Q: What does PET-MAD-S 1.6 (machine-learned potential) give for GaAl4Sb5 (No. 119)?
A: The lowest optical phonon frequency at Γ (imaginary shown as negative) is 47.13 cm⁻¹.